Relaxed structures from a DFT study of the aqueous equilibrium [Ge(C2O4)2(H2O)2] ⇌ [Ge(C2O4)2(OH)(H2O)]⁻ + H⁺; ligand, in any protonation state: oxalate

They can include metastable forms and fragments. Learned potentials proposed many of the starting structures.

A dissolved species (4 C, 1 Ge, 3 H and 10 O atoms, charge -1, singlet), relaxed in B3LYP-D4 in a continuum of water:
18
pbc="F F F"
Ge -0.279 0.095 0.415
O -1.659 0.456 -0.845
C -2.093 -0.594 -1.488
O -2.971 -0.584 -2.33
C -1.369 -1.912 -1.073
O -0.454 -1.727 -0.164
O -1.66 -2.982 -1.573
O 1.267 -0.3 1.465
C 2.411 -0.202 0.846
O 3.499 -0.423 1.342
C 2.255 0.242 -0.638
O 1.014 0.44 -0.977
O 3.217 0.38 -1.371
O -1.41 0.02 1.812
O -0.088 2.089 0.742
H -0.938 -0.141 2.644
H 0.098 2.656 -0.028
H -0.839 2.486 1.22

A dissolved species (4 C, 1 Ge, 1 H and 9 O atoms, charge -1, singlet), relaxed in B3LYP-D4 in a continuum of water:
15
pbc="F F F"
Ge -0.484 0.126 0.181
O 0.704 -0.743 1.313
C 1.611 0.032 1.881
O 2.449 -0.357 2.66
C 1.491 1.517 1.435
O 0.516 1.703 0.586
O 2.241 2.375 1.853
O -1.115 -1.577 -0.378
C -1.057 -1.777 -1.668
O -1.418 -2.782 -2.245
C -0.458 -0.559 -2.427
O -0.122 0.427 -1.615
O -0.318 -0.534 -3.627
O -2.044 0.637 0.814
H -1.995 1.512 1.237

A dissolved species (4 C, 1 Ge, 3 H and 10 O atoms, charge -1, singlet), relaxed in B3LYP-D4 in a continuum of water:
18
pbc="F F F"
Ge 0.325 0.768 -0.508
O 0.228 -1.099 0.037
C -0.682 -1.964 -0.216
O -1.719 -1.809 -0.858
C -0.395 -3.371 0.38
O 0.595 -3.634 1.02
O -1.34 -4.256 0.118
O 0.557 2.696 -0.683
C 0.694 3.326 0.443
O 0.867 4.524 0.58
C 0.613 2.372 1.67
O 0.436 1.113 1.326
O 0.704 2.762 2.813
O -1.25 0.861 -1.309
O 1.827 0.384 -1.372
H -1.665 -0.03 -1.32
H 2.252 1.189 -1.71
H -2.048 -3.832 -0.412

A dissolved species (4 C, 1 Ge, 3 H and 10 O atoms, charge -1, singlet), relaxed in B3LYP-D4 in a continuum of water:
18
pbc="F F F"
Ge -0.245 -0.443 -0.062
O 1.394 -1.194 0.553
C 2.39 -1.077 -0.283
O 3.516 -1.495 -0.091
C 2.004 -0.331 -1.598
O 0.757 0.045 -1.624
O 2.817 -0.14 -2.483
O 0.246 1.214 0.803
C -0.583 2.199 0.616
O -0.45 3.327 1.056
C -1.812 1.797 -0.251
O -1.775 0.548 -0.628
O -2.694 2.588 -0.525
O -0.879 -2.018 -0.657
O -1.074 -0.849 1.745
H -1.77 -1.925 -1.028
H -1.183 -1.8 1.928
H -0.659 -0.446 2.529

A dissolved species with 12 outer waters (4 C, 1 Ge, 27 H and 22 O atoms, charge -1, singlet), relaxed in B3LYP-D4 in a continuum of water:
54
pbc="F F F"
Ge -0.268 0.1 -0.246
O 1.619 -0.339 -0.183
C 2.239 -0.247 -1.323
O 3.422 -0.476 -1.512
C 1.309 0.201 -2.486
O 0.087 0.416 -2.116
O 1.738 0.33 -3.623
O 0.271 1.921 0.158
C -0.694 2.778 0.223
O -0.581 3.939 0.591
C -2.067 2.185 -0.198
O -2.005 0.912 -0.456
O -3.071 2.873 -0.263
O -0.851 -1.576 -0.622
O -0.484 -0.103 1.631
H -1.06 -2.088 0.19
H -0.764 -1.018 1.938
H 0.147 0.391 2.322
O -4.068 -2.301 2.021
H -4.196 -1.792 1.178
H -4.56 -3.126 1.896
O 3.015 -0.616 2.264
H 2.513 -0.641 1.42
H 2.906 -1.5 2.649
O -5.523 1.599 -1.078
H -5.273 0.675 -0.873
H -4.718 2.097 -0.833
O 1.419 3.65 2.636
H 0.786 3.897 1.93
H 1.215 4.244 3.375
O 0.842 -3.13 -2.187
H 0.273 -2.573 -1.61
H 1.698 -3.151 -1.737
O 1.033 1.011 3.267
H 1.183 1.964 3.04
H 1.87 0.536 3.052
O 5.285 -0.425 0.619
H 4.638 -0.499 1.353
H 4.709 -0.478 -0.173
O -2.937 -2.179 -2.306
H -2.128 -1.984 -1.774
H -2.977 -3.145 -2.357
O -1.401 -2.515 1.936
H -2.392 -2.527 2.047
H -1.037 -3.239 2.466
O 6.454 2.068 0.7
H 7.409 1.906 0.694
H 6.048 1.166 0.669
O -4.258 -0.834 -0.279
H -3.976 -1.41 -1.028
H -3.503 -0.215 -0.2
O -0.159 1.186 -5.535
H 0.512 0.885 -4.885
H 0.311 1.197 -6.382
